First-principles data

1. monoclinic HfO2 (P21/c), interstitial Mo, charge -1, spin 1/2, about C1 symmetry, nucleus: Mo with 5 O at 2.12 to 2.36 Å and 3 Hf at 2.53 to 2.82 Å, part of the defect and with the most spin: DD-PBE0 on HSE06 geometries (remark: transition-metal guests' couplings missed their lab check; the orbital term is left out, and may be large) isotropic ⁹⁵Mo hyperfine coupling a 72.0 MHz, axial ⁹⁵Mo hyperfine coupling b (A∥ = a + 2b) 26.0 MHz